Calculated properties

formula  case  theory  remark  Hf–N distance of the forming or breaking bond in the activated complex [angstrom]  N–Cu distance of the forming or breaking bond in the activated complex [angstrom]
clean copper (110) surface  reaction Hf(NMe2)4 → Hf(NMe2)3* + NMe2* (Hf(NMe2)4 = tetrakis(dimethylamido)hafnium) at a full inhibitor layer of aniline (bound by aniline → C6H6N* + ½ H2; 3.7 per nm²), 1.08 nm² cell  r2SCAN+rVV10  an unconfirmed saddle  3.02  2.12